Simulation summary

ordered PdGa₀.₅Al₀.₅ [Fm3̄m] was studied in r2SCAN, where its theoretical band-gap energy equals 0.00 eV. Within rev-vdW-DF2, Cl2 Cs2 Rb1 [R3̄m] is found to have a theoretical band-gap energy of 0.00 eV. Within r2SCAN, Ca1 H6 Rb1 Rh1 [R3m] is found to have a theoretical band-gap energy of 3.57 eV. Ca2 N5 Ti3 [R3̄m] was studied in r2SCAN, where its theoretical band-gap energy equals 0.00 eV. Within HSE06, K2 O5 P1 Sb1 [P4/nmm] is found to have a theoretical band-gap energy of 4.93 eV. Within DD-r²SCANH with spin-orbit coupling, Ga2 Mg1 Te4 [I4̄] is found to have a theoretical band-gap energy of 2.11 eV. H1 Na1 O1 [Pbcm] was studied in r2SCAN, where its theoretical band-gap energy equals 4.33 eV. Ni2 Sb1 Te2 [P6₃/mmc] was studied in r²SCAN+rVV10, where its theoretical band-gap energy equals 0.00 eV.